Simulation summary

Crystal & Case & Theory & Mean distance from C to 3 O neighbours (for the defect's C) [Å] & Mean distance from F to 2 Al neighbours (for the defect's F) [Å] \\
\hline
sapphire (alumina) & (C(Al) + F(O)) complex, q = +3, point group C1 & RPBE at r2SCAN's lattice & 1.306 & 1.876 \\